Computed values

rev-vdW-DF2 run on NH2-functionalized (101) face of α-cristobalite SiO2 (4.9 groups/nm²), band of the Si-N stretch of NH2 bonded to Si (mixed with the motion of the slab's own bonds; 7 modes per cell) at the reacting site before the step N-H* + HfCl4 → N-HfCl3* + HCl, computational cell 1.6 nm² in area (remark: not checked against measurements; one of several forms of this termination) finished: infrared intensity I_⊥ (per cell, field perpendicular to the surface plane) = 310 km/mol